Calculated properties

| crystal | symmetry | case | theory | remark | result |
|---|---|---|---|---|---|
| Al8SbAs7 | F-43m | Re on Al's site, an ordered alloy, on the 16e site with 3 As + 1 Sb neighbours at a mean 2.49 Å, with the pure elements as reservoirs | rev-vdW-DF2 with HSE06 band edges | not checked against measurements | formation energy with Fermi level in mid gap 3.94 eV; most stable charge with Fermi level in mid gap 0.00 e |
| V atom occupying an Ni site in amorphous Ni50Zr50 | - | averaged over sites | RPBE on r²SCAN geometries | not checked against measurements; a learned potential made the glass; only 2 sites gave a value | substitution energy (against bulk V and bulk Ni) 1.57 eV |
| CH3-functionalized amorphous SiO2 (4.1 Si-CH3 per nm²) | - | one impact of a neutral 15 eV Ar atom, incident along the normal, on a line that passes 0.98 Å from H 1.2 Å above the top and 1.54 Å from H 1.4 Å above the top, slab at 0 K | PBEsol on r²SCAN geometries | not checked against measurements; a longer run might end differently; one trajectory, not a mean; a learned potential made the glass; too near zero to tell its sign | lasting energy change (of the relaxed slab holding the Ar and whatever left it, at rest, over the untouched slab and the free projectile) 0.25 eV |
| cleavage of Ta(CH3)3Cl2* into Ta(CH3)3Cl* + Cl* on a TaSi2(10-12) slab terminated by Si and pre-covered by 3.9 N(CH3)2 per nm² | - | periodic surface cell of 1.53 square nanometres | optB88-vdW//rev-vdW-DF2 | the same calculation in rev-vdW-DF2 missed its lab check on clean surfaces' barriers | activation barrier from the adsorbed reactant 1.38 eV; energy of the transition state relative to the gas-phase reactant 0.70 eV |
| hydrogen-terminated germanium (110) with one Ge-H bond per top-layer atom | - | etch step (*Ge)(*GeH)2Ge(CH3) + H2O(g) → (*Ge)(*GeH)Ge(CH3)(OH) + *GeH2 (H2O breaking the Ge-Ge chain bond), lateral cell size: 1.36 nm² | r²SCAN+rVV10 | its k-points omit Γ, so the gap may be too wide | highest occupied level of the slab (before the step, relative to vacuum) -4.87 eV; lowest unoccupied level of the slab (before the step, relative to vacuum) -2.74 eV |
| AlN | - | aluminum-site titanium adjacent to a hydrogen interstitial defect, charge -1, spin 1/2, about Cs symmetry, nucleus: Al with 4 N at 1.85 to 1.91 Å, 3.22 Å from the atom with the most spin | PBEsol on HSE06 geometries | the isotropic part lacks core polarization | isotropic ²⁷Al hyperfine coupling a 11.0 MHz; axial ²⁷Al hyperfine coupling b (A∥ = a + 2b) 1.14 MHz |
| trivalent germanium defect bonded to three oxygen atoms near the boundary between nitrided GeO2 and (001) germanium | - | 5.1 Å into the amorphous GeO2 from interface 1, total charge 0, reaction: Ge• + HCl → Ge-Cl + H | DFT (r2SCAN) | one path at one site in one model; the released atom ends up bonded, not free; not checked against measurements | forward barrier 0.87 eV; reverse barrier 1.10 eV; reaction energy (final less initial state) -0.24 eV |
| initially bare InP(110), after adsorbing 10.9 H per nm² | - | reaction 1/2 H2(g) → H(surface), 1.47 nm² cell | HSE06//r²SCAN+rVV10 | r2SCAN+rVV10 missed its lab check on metals; a rebuilt layer, which a real surface needn't reach | mean reaction energy (from zero up to this coverage) -0.10 eV; mean reaction energy (from 8.2 per nm² up to this coverage) 0.31 eV |
| Si2Cl6 adsorbed on the (100) face of CoSi terminated by both cobalt and silicon and already bearing 13.7 silicon adatoms per square nanometer | - | periodic surface cell of 1.17 square nanometres | optB88-vdW//rev-vdW-DF2 | the same calculation in rev-vdW-DF2 missed its lab check on clean surfaces; an adsorbed state may be short-lived; it binds differently on the clean surface | change in adsorption energy from the clean surface (positive if weaker) 0.99 eV |
| GaP | - | gallium-site zinc adjacent to a phosphorus vacancy defect, charge +1, spin 1/2, about C3v symmetry, nucleus: Ga with 4 P at 2.36 to 2.39 Å, 3.68 Å from the atom with the most spin, mean of 6 alike | r²SCAN on HSE06 geometries | this charge is never the stable one; the isotropic part lacks core polarization; in a test radical the isotropic part was over 25% off the all-electron value | isotropic ⁶⁹Ga hyperfine coupling a 30.7 MHz; axial ⁶⁹Ga hyperfine coupling b (A∥ = a + 2b) 1.89 MHz |
| theta-Al2O3 | - | oxygen-site fluorine adjacent to aluminum-site magnesium, charge -1, spin 1/2, on the O site with 3 Al at a mean 1.83 Å and the Al site with 6 O at a mean 1.93 Å, about C1 symmetry, nucleus: Al with 3 O at 1.77 to 1.80 Å and 1 F at 1.89 Å, with the most spin | r²SCAN on HSE06 geometries | this charge is never the stable one; the isotropic part lacks core polarization | isotropic ²⁷Al hyperfine coupling a 583 MHz; axial ²⁷Al hyperfine coupling b (A∥ = a + 2b) 25.9 MHz |
| silicon-rich hydrogenated amorphous silicon nitride (SiN:H) with 13% H (modelled as Si52N56H16) | - | reaction Si-N + HCl → Si-Cl + H-N of one molecule with one Si-N bond, at one 1.76 Å bond picked for a low transition state, with the attacked Si bonded to 3 N and 1 Si, and the leaving N to 3 Si at angles of 106° and 117° to the bond | PBE0-D3(BJ) on r²SCAN+rVV10 geometries | the glass is a bond-switching model; the highest of 2 saddles; the attacked bond doesn't fully break | theoretical gap of the cell at Γ (at the transition state) 3.96 eV |
| thermal ALD of NiSi on Ni/Si-terminated NiSi(111) from Ni(acac)2, then Si2Cl6, then H2 | - | doses: 10 Pa for 2 s then 100 Pa for 10 s then 100 Pa for 10 s, with 5 s purges, acac: acetylacetonate | a mean-field microkinetic model on rev-vdW-DF2 (worse than guessing on published processes) | this model missed its lab check; growth from the precursor alone may be false; the model has no sink for the precursor's carbon, so any that stays limits growth; saturation is unsure, as dense layers rebuild the surface; no growth of NiSi, with solid C favoured; that may be false, as this functional puts deposition too far uphill; not yet steady | net Ni growth per cycle (200 °C) 0.011 atoms/nm² |
| IrSi | Pnma | I trapped at a vacancy of Si | RPBE on rescaled r²SCAN geometries | not checked against measurements; the lowest interstitial has a host atom off its site, which may take a high barrier to reach; the small cell strains the interstitial, raising its energy | log10 of the vacancies per host atom needed to trap half of the I (100 °C) -65.6; log10 of the vacancies per host atom needed to trap half of the I (400 °C) -36.2; log10 of the vacancies per host atom needed to trap half of the I (800 °C) -22.5 |
| Ti/Ag(110) (single adatom) | - | - | DFT-PBEsol | the same calculation in r2SCAN+rVV10 missed its lab check on barriers; the adatom is metastable, as it's lower once it enters or rearranges the surface | hopping diffusion barrier in the second easiest direction 1.564 eV; barrier for exchange with a surface atom 0.217 eV |
| CH2NH* → CH2N* + H* on Si/Ti-terminated Ti5Si3(0001) | - | - | harmonic transition-state theory on RPBE//rev-vdW-DF2 | the program warned about an electronic state | log10 of the forward rate constant in s⁻¹ (200 °C) 9.5; log10 of the forward rate constant in s⁻¹ (300 °C) 10.3; log10 of the forward rate constant in s⁻¹ (400 °C) 10.8; log10 of the backward rate constant in s⁻¹ (300 °C, per site at unit coverages) -4.7; log10 of the reaction probability per collision from the gas (300 °C) 0.0 |
| Al,Si-codoped polar orthorhombic (Pca2_1) HfO2 with Al on 12.5% and Si on 6.25% of the cation sites and compensating vacancies on 3.12% of the O sites | - | cell and ions relaxed to zero stress, single Hf26Al4Si2O62 SQS cell | HSE06 on r²SCAN+rVV10 geometries | not checked against measurements | theoretical band gap (counting any defect levels) 5.49 eV |
| rutile SnO2 | P42/mnm | Tc on Sn's site, charge 0, spin 3/2, about D2h symmetry, nucleus: Tc with 6 O at 2.02 to 2.03 Å, part of the defect and with the most spin | DD-PBE0 on HSE06 geometries | transition-metal guests' couplings missed their lab check; the orbital term is left out, and may be large | isotropic ⁹⁹Tc hyperfine coupling a -344 MHz; axial ⁹⁹Tc hyperfine coupling b (A∥ = a + 2b) -5.80 MHz |
| Al2O3/cation-terminated In0.5Ga0.5As(001) | - | O atom (bonded to 2 Al at 1.71 to 2.11 Å and 1 Ga at 1.88 Å; 1.4 Å from the defect's centre; 0.8 Å into the amorphous Al2O3 from the interface) at an O vacancy (charge 0; at the interface) in a stack | r²SCAN ΔSCF on HSE06 geometries | atoms' shifts narrowly missed their lab check; one small model of the interface; the alloy is an ordered stand-in; includes a wider rearrangement of the stack; its carriers may lie in a trap of the stack's own; atoms move off their sites | core-level O 1s binding-energy shift (relative to the same atom without the defect) 0.11 eV |
| hydroxylated (-111) surface of monoclinic HfO2, bearing 2.3 terminal and 2.3 bridging OH groups per square nanometre | - | reaction O-H* + Cu(hfac)2 → O-Cu(hfac)* + Hhfac (first ligand exchange), 1.31 nm² simulation cell | HSE06-D3(BJ)//r²SCAN+rVV10 | not checked against measurements | reaction energy (from the separated reactants to the separated products) -0.40 eV; reaction energy (from the separated reactants to the separated products, at the best site found) -0.43 eV; reaction energy (from the separated reactants to the adsorbed products, before desorption) -1.43 eV; desorption energy of the gaseous product 1.04 eV |
| polar orthorhombic (Pca21) HfO2 with La on 3.12% of the cation sites and H on 1.56% of the anion sites | - | stress-free, one quasi-random Hf31LaO63H cell | DFT (LDA) | not checked against measurements | lattice constant a 5.192 Å; lattice constant b 4.995 Å; lattice constant c 5.015 Å |
| the reaction RuH(PF3)3* → Ru(PF3)3* + H* on Al/Ru-terminated RuAl(110) | - | - | harmonic transition-state theory on optB88-vdW//rev-vdW-DF2 | the same calculation in rev-vdW-DF2 missed its lab check on barriers; the saddle has no imaginary mode on a rigid slab | log10 of the forward rate constant in s⁻¹ (200 °C) 12.7; log10 of the forward rate constant in s⁻¹ (300 °C) 12.7; log10 of the forward rate constant in s⁻¹ (400 °C) 12.7; log10 of the backward rate constant in s⁻¹ (300 °C, per site at unit coverages) 11.2 |
| hydroxylated monoclinic ZrO2(-111), with 4.5 bridging OH per nm² | - | band of the O-H stretch of OH bonded to Hf and Zr (one mode per cell) at the reacting site after the step O-HfCl3* + H2O → O-HfCl2(OH)* + HCl (earlier: HfCl4 binds at O-H and loses Cl as HCl), 1.3 nm² cell | rev-vdW-DF2 | not checked against measurements; the product may have lower forms | infrared intensity (per cell, field normal to the surface) 1.7 km/mol |
| hexagonal TaB2 | No. 191 | carbon hopping between interstitial positions, highest TS for 2D diffusion in the (001) plane, C coordination: 2 B | DFT (r2SCAN) | the real crystal is probably full of vacancies, unlike this ideal one | Bader charge of C -2.14 e; Bader volume of C 9.7 Å³ |